According to one-shot HSE06 on r2SCAN+rVV10 orbitals and geometries, a free-standing (001) slab of polar orthorhombic (Pca21) HfO$_2$ with 6 cation layers (polar c axis, 1 O replaced by 2 F apiece on each surface per 26 Å² cell, faces labeled by the as-cut polarization) (remark: not checked against measurements; the film left that phase as it relaxed, and what it became depends on the search) has an excess energy per surface area (mean of both faces, relative to the crystal and free HF and H2O at 0 K) of -0.221 J/m² and an energy relative to the bulk monoclinic (P21/c) phase and free HF and H2O at 0 K of 11.5 meV per cation. At the PBEsol on r2SCAN+rVV10 geometries level, a free-standing (101) slab of polar orthorhombic (Pca21) Hf$_{0.5}$Zr$_{0.5}$O$_2$ with 8 cation layers (polar c axis, layer-by-layer Hf/Zr ordering, 3 adsorbed HF per face per 37 Å² surface unit cell) (remark: not checked against measurements; includes the effect of the field from its faces' net charge; it may have no barrier to the lower form; only metastable) shows an excess energy per surface area (mean of both faces, relative to the crystal and free HF at 0 K) of -0.638 J/m² and an energy relative to the bulk monoclinic (P21/c) phase and free HF at 0 K of -128.0 meV per cation. At the r2SCAN+rVV10 level, a free-standing (001) film of 2 cation layers cut from polar orthorhombic (Pca21) ZrO2 (polar axis c, with 2 H2O taken up on each face per 27 Å² cell) (remark: not checked against measurements; includes the effect of the field from its faces' net charge; it may have no barrier to the lower form; only metastable) shows an excess energy per surface area (mean of both faces, relative to the crystal and free H2O at 0 K) of -0.092 J/m², an energy relative to the bulk monoclinic (P21/c) phase and free H2O at 0 K of -42.1 meV per cation and an energy above the lowest structure found for this film of 91 meV per cation. According to r2SCAN on r2SCAN+rVV10 geometries, an isolated ZnO(0001) slab of 6 cation planes built from the P6_3mc wurtzite phase ((2×2) surface cell of 36 Å², Cl⁻ added to the positive face and H⁺ to the negative face, 4 of each) (remark: not checked against measurements; includes the effect of the field from its faces' net charge) has an excess energy per surface area (mean of both faces, relative to the crystal and free HCl at 0 K) of 0.519 J/m² and an energy relative to the bulk wurtzite (P63mc) phase and free HCl at 0 K of 97.6 meV per cation.